- cubic Fe<sub>2</sub>IrGa (110) surface (F-43m): RPBE N adsorption energy (RPBE) -0.26 eV
- orthorhombic Ti<sub>3</sub>RuO<sub>8</sub> (Immm): hybrid DFT (HSE06) computed lowest direct bandgap 1.86 eV